Calculated properties

SCAN+rVV10 run on ordered Ga0.5Al1.5BAs3 (P3m1, #156), Sn_As (site 6 of 6), on 1 of 18 sublattice sites finished: calculated E_gap (HOMO-LUMO) = 0.000 eV
PBEsol run on NbTiSb (P4/nmm, #129) finished: elastic tensor component C33 = 304.6 GPa, elastic tensor component C44 = 80.53 GPa, isotropic Poisson ratio (VRH) = 0.266, isotropic aggregate VP = 5.677 km/s, transverse acoustic velocity vT in polycrystalline form = 3.207 km/s, Debye temperature derived from elastic moduli = 404.0 K
MACE-MPA-0+D3(BJ) (machine-learned potential) run on Hf2Sn2S3Se5 (P3m1), Br substituting for Se (site 3 of 5), 1 in 15 finished: energy of substitution = -0.51 eV
optB88-vdW run on TaZr3Y3N8 (R-3m, #166), Y_Zr[0], supercell of 30 atoms finished: N(E) within ~0.4 eV of EF = 0.139 states/eV per atom
PBEsol run on beta-PbO2, Pt_Pb, on 1 of 8 sublattice sites (remark: doubtful: the cell isn't fully relaxed) finished: energy of substitution = 1.04 eV
HSE12s run on trirutile Ta2NiO6 finished: net magnetic moment μ = 0.22 μB per atom
SevenNet-l3i5 (machine-learned potential) run on RuMnBaP2 (I-4m2, #119) finished: ΔHf = -0.81 eV/atom
SevenNet-l3i5 (machine-learned potential) run on PrTiGe (P4/nmm), (100) surface, 4.0 Å film finished: surface energy γ = 1.05 J/m^2